Dy2WO6 (C2/c): theory against experiment

### Formation energy
| source | value | notes |
|---|---|---|
| expt. | -2866 kJ/mol, or -3.3 eV/atom | formation enthalpy, 298 K |
| DFT-r2SCAN | -3.337 eV/atom | calculated |